Computed values

| crystal | case | functional | mean bond length of As [Å] |
|---|---|---|---|
| wurtzite-type GaN containing 2.08 at.% substitutional arsenic on an anion basis | stress-free, Ga48N47As cell | r2SCAN+rVV10 | 2.255 |